BaRuO5 (#167)
functional: HSE06
calculated band gap: 2.1 eV